{"formula": "CsVO2Cl2", "sg": "Pnma", "case": "(001) face", "xc": "r2SCAN+rVV10", "surface energy [J m-2]": 0.18}
{"formula": "Ca9As2Se6", "sg": "Cmcm", "case": "(001) face", "xc": "DFT-r2SCAN", "surface energy [J m-2]": 0.58}
{"formula": "Ti-Ag-Au compound TiAg2Au", "sg": "P2/m", "case": "(001) face", "xc": "DFT-r2SCAN", "surface energy [J m-2]": 0.88}
{"formula": "Ba2BiScO6", "sg": "Fm-3m", "case": "(311) surface", "xc": "DFT-r2SCAN", "remark": "may be polar", "surface energy [J m-2]": 1.12}
{"formula": "Li3Sb(OH)6Cl2", "sg": "P63mc", "case": "(10-11) face", "xc": "r2SCAN+rVV10", "surface energy [J m-2]": 0.35}
{"formula": "GaAl2N3", "sg": "Cmc21", "case": "(310) surface", "xc": "r2SCAN+rVV10", "surface energy [J m-2]": 2.43}
{"formula": "copper titanium telluride (Cu3Ti4Te8)", "sg": "P-3m1", "case": "(10-11) face", "xc": "DFT-r2SCAN", "surface energy [J m-2]": 0.31}
{"formula": "spinel Ag2MoO4", "case": "(110) face", "xc": "DFT-r2SCAN", "surface energy [J m-2]": 0.47}
{"formula": "ThSiSeS3", "sg": "C2", "case": "(110) face", "xc": "DFT-r2SCAN", "surface energy [J m-2]": 0.40}
{"formula": "Ni-Cu-Ga compound NiCu3Ga", "sg": "Cm", "case": "(31-1) face, nonmagnetic calculation", "xc": "DFT-r2SCAN", "surface energy [J m-2]": 1.47}
{"formula": "calcium hafnium tin oxide (Ca23HfSn4O32)", "sg": "Amm2", "case": "(010) face", "xc": "DFT-r2SCAN", "surface energy [J m-2]": 1.26}
{"formula": "HgAs2O6", "sg": "P-31m", "case": "(11-20) face", "xc": "DFT-r2SCAN", "surface energy [J m-2]": 0.67}
{"formula": "TiNbMo", "sg": "I4mm", "case": "(105) surface", "xc": "DFT-r2SCAN", "surface energy [J m-2]": 2.31}
{"formula": "barium yttrium sulfide (BaY2S4)", "sg": "Pnma", "case": "(101) face", "xc": "r2SCAN+rVV10", "surface energy [J m-2]": 0.90}
{"formula": "Cd15Zn16AlPTe31", "sg": "P1", "case": "(10-1) surface", "xc": "DFT-r2SCAN", "surface energy [J m-2]": 0.30}
{"formula": "Ti7WSnO", "sg": "C2221", "case": "(131) surface", "xc": "DFT-r2SCAN", "surface energy [J m-2]": 2.11}